Simulation summary

compound & space group & case & functional & result \\
\hline
SrScAg2 & P4/mmm, #123 & Mg at the Ag position, substituted fraction x = 1/16 & DFT-PBEsol & DOS near EF (about ±0.4 eV) 0.801 states/eV per atom \\
ZrPdSb & Pnma, #62 & neutral antisite Zr on the Pd sublattice, 24-atom supercell & HISS & DOS near EF (about ±0.4 eV) 0.404 states/eV per atom \\
Hf4Ti3CN6 & R3m & - & r²SCAN+SOC & DOS near EF (about ±0.4 eV) 0.336 states/eV per atom \\
Si4CGe3 & Cm, #8 & - & DFT-PBEsol & DOS near EF (about ±0.4 eV) 0.118 states/eV per atom; Hill shear modulus 58.98 GPa; Hill-averaged Young's modulus 146.7 GPa; Poisson's ratio (Voigt–Reuss–Hill average) 0.244; empirical Vickers hardness estimate 8.905 GPa; isotropic aggregate VP 6.659 km/s \\